Calculated properties

formula & symmetry & case & theory & surface energy [J/m2] \\
\hline
K$_{2}$HgTe$_{2}$(010) surface & #12 & 10.6 Å thick layer & r2SCAN+D3(BJ)-ATM & 0.19 \\
D03 V$_{3}$Al(110) surface & - & 4.2 Å thick layer & DFT-PBEsol & 2.28 \\